PBEsol+DMFT gives LiRhTe2 (space group R-3m) a long-time d-shell moment in the paramagnet (maximum over sites) of 0.039 Bohr magnetons and a largest instantaneous d-shell magnetic moment of 1.126 Bohr magnetons.
PBEsol+DMFT predicts that half-Heusler GePtTi (-0.75% [110] uniaxial strain) has a long-time d-shell moment in the paramagnet (maximum over sites) of 0.000 Bohr magnetons and a largest instantaneous d-shell magnetic moment of 1.573 Bohr magnetons.
PBEsol+DMFT predicts that L12 FePd$_3$ (space group Pm-3m, #221) has a long-time d-shell moment in the paramagnet (maximum over sites) of 3.014 Bohr magnetons and a largest instantaneous d-shell magnetic moment of 3.119 Bohr magnetons.
PBEsol+DMFT gives NbO (niobium(II) oxide) (space group Pm-3m, #221) (under 10 GPa pressure) a long-time d-shell moment in the paramagnet (maximum over sites) of 0.092 Bohr magnetons, a largest instantaneous d-shell magnetic moment of 1.578 Bohr magnetons and a quasiparticle mass enhancement factor m*/m$_b$ of 1.122.
PBEsol+DMFT gives LuNi$_2$P$_2$ (space group P-3m1, #164) a long-time d-shell moment in the paramagnet (maximum over sites) of 0.083 Bohr magnetons, a largest instantaneous d-shell magnetic moment of 1.025 Bohr magnetons and a quasiparticle mass enhancement factor m*/m$_b$ of 1.217.
PBEsol+DMFT gives AsBaFe$_2$P (space group I4mm, #107) (+1.5% [100] uniaxial strain) a long-time d-shell moment in the paramagnet (maximum over sites) of 0.318 Bohr magnetons, a largest instantaneous d-shell magnetic moment of 1.770 Bohr magnetons and a quasiparticle mass enhancement factor m*/m$_b$ of 1.459.
PBEsol+DMFT predicts that Mn$_2$S$_6$Zr (space group P-3m1, #164) has a long-time d-shell moment in the paramagnet (maximum over sites) of 3.255 Bohr magnetons and a largest instantaneous d-shell magnetic moment of 3.478 Bohr magnetons.
PBEsol+DMFT predicts that Pt3Rh (space group P-6m2) (on the lattice of Pt3Au) has a long-time d-shell moment in the paramagnet (maximum over sites) of 0.342 Bohr magnetons, a largest instantaneous d-shell magnetic moment of 1.358 Bohr magnetons and a quasiparticle mass enhancement factor m*/m$_b$ of 1.151.
PBEsol+DMFT predicts that AsGaNi$_5$ (space group P4/mmm, #123) has a long-time d-shell moment in the paramagnet (maximum over sites) of 0.049 Bohr magnetons, a largest instantaneous d-shell magnetic moment of 1.000 Bohr magnetons and a quasiparticle mass enhancement factor m*/m$_b$ of 1.366.
PBEsol+DMFT gives RhTa$_2$ (space group I4/mcm, #140) a long-time d-shell moment in the paramagnet (maximum over sites) of 0.000 Bohr magnetons, a largest instantaneous d-shell magnetic moment of 1.255 Bohr magnetons and a quasiparticle mass enhancement factor m*/m$_b$ of 1.011.
PBEsol+DMFT gives PtRu (space group Pm-3m, #221) a long-time d-shell moment in the paramagnet (maximum over sites) of 0.403 Bohr magnetons, a largest instantaneous d-shell magnetic moment of 1.670 Bohr magnetons and a quasiparticle mass enhancement factor m*/m$_b$ of 1.316.
PBEsol+DMFT predicts that N$_5$Nb$_2$Ta$_3$ (space group P-6m2, #187) has a long-time d-shell moment in the paramagnet (maximum over sites) of 0.029 Bohr magnetons, a largest instantaneous d-shell magnetic moment of 1.569 Bohr magnetons and a quasiparticle mass enhancement factor m*/m$_b$ of 1.043.
PBEsol+DMFT gives CSeTiZr (space group R3m, #160) a long-time d-shell moment in the paramagnet (maximum over sites) of 0.058 Bohr magnetons, a largest instantaneous d-shell magnetic moment of 1.550 Bohr magnetons and a quasiparticle mass enhancement factor m*/m$_b$ of 1.104.
PBEsol+DMFT gives BiCuO$_4$ (space group Cmmm, #65) (biaxially strained by +1% in the (001) plane) a long-time d-shell moment in the paramagnet (maximum over sites) of 0.339 Bohr magnetons, a largest instantaneous d-shell magnetic moment of 0.991 Bohr magnetons and a quasiparticle mass enhancement factor m*/m$_b$ of 1.539.
PBEsol+DMFT predicts that In$_2$Ni (space group I4/mcm, #140) has a long-time d-shell moment in the paramagnet (maximum over sites) of 0.036 Bohr magnetons, a largest instantaneous d-shell magnetic moment of 0.955 Bohr magnetons and a quasiparticle mass enhancement factor m*/m$_b$ of 1.158.
PBEsol+DMFT gives MnIr2 (space group Cmmm) a long-time d-shell moment in the paramagnet (maximum over sites) of 2.556 Bohr magnetons and a largest instantaneous d-shell magnetic moment of 3.066 Bohr magnetons.